InAuNiSn (C2/m), (010) surface, 10.3 Å film / r²SCAN / density of states N(E) averaged over approximately E_F ± 0.2 eV: 0.481 states/eV per atom
BaLaNO (Pmc21), neutral N interstitial, 32-atom cell / HSE06 / calculated largest gap near E_F: 1.422 eV / calculated gap between the highest occupied and lowest unoccupied levels: 1.422 eV / total spin moment per cell: 1 μB / largest on-site spin moment: 0.194 μB
Sc4GaC2Bi (P-6m2), (11-20) surface, 8.4 Å film / r2SCAN+D3(BJ) / density of states N(E) averaged over approximately E_F ± 0.2 eV: 0.329 states/eV per atom
Mg₃ZnCd₂S₄Se₂ (P1, #1) / LDA (remark: doubtful: it includes the strain energy of another functional's geometry) / E_f: -1.05 eV/atom